DFT results

With HISS, we obtain for the (v_O + Hf_Ga) complex in monoclinic gallium sesquioxide (mean bond lengths 2.00 Å to the 6 O neighbours of the Ga site and 1.87 Å to the 3 Ga neighbours of the O site, net magnetization 1 μB at charge +2 and 0 μB at charge +1, metastable configuration of charge +2) (remark: one charge is never the lowest (negative U); the pair isn't bound at some charges; such values missed their lab check) an emission width at 0 K (electron capture at charge +2) of 0.55 eV.
With HISS, we obtain for the (v_In + Mg_Zn) complex in indium gallium zinc oxide (InGaZnO₄) in P2/m, monoclinic (cation-ordered structure, In site coordinated by 6 O, average distance 2.19 Å, total magnetic moment 2 μB for q = -1 and 1 μB for q = -2) (remark: the same atoms are lower as another defect; such values missed their lab check) an emission width at 0 K (electron capture at charge -1) of 0.53 eV.
With DD-r²SCAN, we obtain for the (F_O + C_Si) complex in alpha-quartz silicon(IV) oxide in P3₂21, trigonal (spin state with total moment 0 μB for defect charge +1 and 1 μB for defect charge 0, metastable form of the defect at charge +1) (remark: it has rearranged away from the named sites; such values missed their lab check) an emission width at 0 K (electron capture at charge +1) of 0.62 eV and an emission width at 0 K (hole capture at charge 0) of 1.00 eV.
Calculations on the Ni_Zn defect in zinc-blende ZnTe (spin magnetic moments of 2 and 1 μB in charge states 0 and -1, respectively) with DD-r²SCAN (remark: such values missed their lab check) yield an emission width at 0 K (electron capture at charge 0) of 0.11 eV and an emission width at 0 K (hole capture at charge -1) of 0.12 eV.
With hybrid DFT (HSE06), we obtain for N on As's site next to a vacancy of As in zinc-blende GaAs in F-43m (net spin 0 μB at charge +3 and 1 μB at charge +2) (remark: one charge is never the lowest (negative U); such values missed their lab check) an emission width at 0 K (electron capture at charge +3) of 0.12 eV.
Calculations on the (N_Ge + C_Ge) complex in diamond-cubic germanium (spin state with total moment 0 μB for defect charge -1 and 1 μB for defect charge -2, metastable form of the defect at charge -1) with DFT (r2SCAN) (remark: it has rearranged away from the named sites; one charge is never the lowest (negative U); depends on the cell's size; such values missed their lab check) yield an emission width at 0 K (electron capture at charge -1) of 0.05 eV and an emission width at 0 K (hole capture at charge -2) of 0.03 eV.
Calculations on the Ag_Zr defect in monoclinic zirconium(IV) oxide (spin magnetic moments of 0 and 1 μB in charge states -1 and -2, respectively) with hybrid DFT (HSE06) (remark: the host also self-traps holes; such values missed their lab check) yield an emission width at 0 K (hole capture at charge -2) of 0.49 eV.
Calculations on the (v_O + Lu_Hf) complex in m-hafnium(IV) oxide (3-fold Hf-coordinated O site, mean distance 2.08 Å, total magnetic moment 1 μB for q = 0 and 0 μB for q = -1) with hybrid DFT (HSE06) (remark: the host also self-traps holes; such values missed their lab check) yield an emission width at 0 K (hole capture at charge -1) of 0.48 eV.